Simulation summary

With r²SCAN, we obtain for the (11-20) face of AgPbBiTe3 in P3m1 (slab: large) a r²SCAN adsorption energy of OOH of 3.65 eV.